At the r2SCAN ΔSCF level, a Zn atom (neighbours O at 1.93, 1.97, 1.98 and 2.04 Å; nearest metal Ga at 2.88 Å) in amorphous InGaZnO4 (cooled at 270 K/ps) (defect-free, quenched sample 5) (remark: not checked against measurements; a learned potential made the glass) shows a Zn 2p XPS binding energy shift vs. the mean over Zn atoms in the defect-free film of 0.55 eV.